According to r²SCAN, Ca2NiGe2 (C2/m) has a mass density of 4.57 g/cm³, an energy above the lowest-energy combination of other phases of 17 meV per atom, a cohesion energy of 3.95 eV/atom and a density of states at the Fermi energy of 0.44 per eV per atom.

At the r²SCAN level, SnGeS4 (I-4) shows a mass density of 3.33 g/cm³, an energy above the lowest-energy combination of other phases of 40 meV per atom and a cohesion energy of 3.57 eV/atom.

At the r2SCAN+rVV10 level, Cr2SiO8 (P-3) shows a mass density of 3.17 g/cm³, an energy above the lowest-energy combination of other phases of 79 meV per atom and a cohesion energy of 5.18 eV/atom.

When CaPb2TeO6 (monoclinic) is measured, the density is 7.888 g/cm³ (X-ray density). According to r2SCAN+rVV10, CaPb2TeO6 (R-3) has a mass density of 7.95 g/cm³, an energy above the lowest-energy combination of other phases of 6 meV per atom and a cohesion energy of 4.59 eV/atom.

At the r²SCAN level, Zr5C3Sb2 (R-3m) shows a mass density of 7.18 g/cm³, an energy above the lowest-energy combination of other phases of 7 meV per atom, a cohesion energy of 6.57 eV/atom and a density of states at the Fermi energy of 0.40 per eV per atom.

According to r²SCAN, Ga24WB7N32 (P1) has a mass density of 5.94 g/cm³ and a cohesion energy of 4.81 eV/atom.

At the r2SCAN+D4 level, Pt3Se4 (R-3m) shows a mass density of 10.63 g/cm³, an energy above the lowest-energy combination of other phases of 26 meV per atom and a density of states at the Fermi energy of 0.31 per eV per atom.

At the r²SCAN level, LaMg6Sn2 (C2/m) shows a mass density of 3.91 g/cm³, an energy above the lowest-energy combination of other phases of 65 meV per atom, a cohesion energy of 2.57 eV/atom and a density of states at the Fermi energy of 0.45 per eV per atom.

According to HSE, BeZnGe2Sb4 (I-42m) has a mass density of 5.47 g/cm³ and an energy above the lowest-energy combination of other phases of 29 meV per atom.

At the revTPSS level, Sr5In3 (I4/mcm) shows a mass density of 4.18 g/cm³ and a density of states at the Fermi energy of 0.90 per eV per atom.

According to r2SCAN+D4, orthorhombic ZnAs has a mass density of 6.08 g/cm³ and an energy above the lowest-energy combination of other phases of 13 meV per atom.

At the r²SCAN level, TbNiSi2 (Cmcm) shows a mass density of 7.03 g/cm³, an energy above the lowest-energy combination of other phases of -31 meV per atom and a density of states at the Fermi energy of 0.35 per eV per atom.

At the r²SCAN level, UNi4Pt (F-43m) shows a mass density of 14.02 g/cm³, an energy above the lowest-energy combination of other phases of -51 meV per atom, a cohesion energy of 5.36 eV/atom and a density of states at the Fermi energy of 0.65 per eV per atom.

At the GGA-PBEsol level, orthorhombic LaInO3 shows a mass density of 7.20 g/cm³ and an energy above the lowest-energy combination of other phases of -14 meV per atom.

At the r2SCAN+rVV10 level, Ta2V3Ru (P-3m1) shows a mass density of 11.66 g/cm³, an energy above the lowest-energy combination of other phases of 160 meV per atom, a cohesion energy of 6.52 eV/atom and a density of states at the Fermi energy of 1.08 per eV per atom.

According to r2SCAN+rVV10, AgIn3As2Se2 (Fmm2) has a mass density of 5.65 g/cm³, an energy above the lowest-energy combination of other phases of 33 meV per atom and a cohesion energy of 3.23 eV/atom.

Measurements on MgB9N (R-3m) find a density of 2.57 g/cm³ (trigonal, X-ray density from lattice parameters). At the r²SCAN level, MgB9N (R-3m) shows a mass density of 2.60 g/cm³, an energy above the lowest-energy combination of other phases of -67 meV per atom and a cohesion energy of 6.09 eV/atom.

At the r2SCAN+rVV10 level, Hg2ZnTe3 (Cc) shows a mass density of 7.28 g/cm³, an energy above the lowest-energy combination of other phases of 5 meV per atom and a cohesion energy of 2.06 eV/atom.

According to r²SCAN, Al5As3Se3 (Pmm2) has a mass density of 3.74 g/cm³, an energy above the lowest-energy combination of other phases of 6 meV per atom and a cohesion energy of 3.90 eV/atom.

At the r²SCAN level, Gd2NiP2 (P63/mmc) shows a mass density of 7.36 g/cm³, an energy above the lowest-energy combination of other phases of 21 meV per atom, a cohesion energy of 5.36 eV/atom and a density of states at the Fermi energy of 0.29 per eV per atom.

At the r2SCAN+rVV10 level, Sr2Sb2O7 weberite shows a mass density of 5.92 g/cm³, an energy above the lowest-energy combination of other phases of -59 meV per atom and a cohesion energy of 5.08 eV/atom.

At the r2SCAN+rVV10 level, ZrCuSn (Pnma) shows a mass density of 8.22 g/cm³, an energy above the lowest-energy combination of other phases of -28 meV per atom, a cohesion energy of 4.99 eV/atom and a density of states at the Fermi energy of 0.38 per eV per atom.

At the r2SCAN+U level, Li3Cr3TiO8 (R-3m) shows a mass density of 4.10 g/cm³ and an energy above the lowest-energy combination of other phases of 45 meV per atom.

When SrGeO3 (triclinic, P-1) is measured, the density is 4.47 g/cm³ (direct density measurement). According to r²SCAN, pseudowollastonite-type SrGeO3 (C2/c) has a mass density of 4.32 g/cm³, an energy above the lowest-energy combination of other phases of 5 meV per atom and a cohesion energy of 5.32 eV/atom.